Simulation summary

Calculations on the (10-10) facet of Zr15WN16 in P-6m2 with the study of adsorption in HSE06+D4 (starting from r2SCAN's structures) yield an adsorption energy of N by HSE06+D4 of -1.63 eV.